Simulation summary

Pt3Hg3Ga2 (space group No. 25); PBEsol; volume per atom 18.1 Å³ per atom
W2HfS6 (space group P3m1); LDA; volume per atom 17.7 Å³ per atom
Zr4H5 (space group No. 111); PBE; volume per atom 11.8 Å³ per atom
NaLiSb2F12 (space group No. 166); PET-MAD-S 1.6+D3(BJ) (machine-learned potential); volume per atom 16.1 Å³ per atom